Calculated properties

orthorhombic CaNiAl₄ [Cmcm] by r²SCAN -> average volume per atom 17.4 A^3/atom